Calculated properties

DFT-r2SCAN run on wurtzite AlN (space group P63mc), C on N's site next to Zr on Al's site finished: metastable transition level above valence band (+3/+2) = -0.64 eV
DFT-HSE06 run on calcium vanadium nitride (Ca3VN3) (space group #63), Si_N, site 8g at 0.19 0.62 0.25 finished: transition level above valence band (+1/0) = 0.24 eV, transition level below conduction band (+1/0) = 1.65 eV, transition level above valence band (0/-1) = 1.09 eV, transition level below conduction band (0/-1) = 0.80 eV
r2SCAN+rVV10 with HSE06 band edges run on PNF2 (space group #36), S_F finished: transition level above valence band (+1/0) = 1.95 eV, transition level below conduction band (+1/0) = 5.71 eV, transition level above valence band (0/-1) = 3.31 eV, transition level below conduction band (0/-1) = 4.36 eV
DFT-r2SCAN run on ordered Ga1.5Al0.5O3 (space group #2), V_Ga^{0}, site 2i at 0.11 0.18 0.7, Ga-rich finished: unrelaxed formation energy = 10.24 eV, change of net moment = 3 μB